crystal; symmetry; method; calculated band gap [eV]
V₂MoIr; P4/mmm; r²SCAN; 0.00